Computed values

a shorted capacitor of wurtzite Al0.67Sc0.33N (0001) between C-ended TiC(111) electrodes, 8 cation planes thick, ordered alloy with zigzag chains of the rarer cation, rock-salt TiC strained to fit the film, single domain by r2SCAN+rVV10 (remark: not checked against measurements) => lower principal strain of the electrode to fit the film (positive if tensile) 6.6 %, higher principal strain of the electrode to fit the film (positive if tensile) 7.1 %